GaIn₇Se₅S₃ [Pm, monoclinic], sheet, 2 ML
functional: PBEsol+D3(BJ)
calculated direct gap Eg,dir: 1.247 eV

Cu₂SiSeTe₂ [Cmc2₁, orthorhombic]
functional: HSE
calculated direct gap Eg,dir: 1.241 eV

SrInAlTe4 [P4/nbm], (100) surface, 4.1 Å film
functional: HSE
calculated direct gap Eg,dir: 2.493 eV

silver orthosilicate [P4₂/n, tetragonal], (001) surface plane, 4.6-Å-thick slab
functional: HSE12s
calculated direct gap Eg,dir: 1.719 eV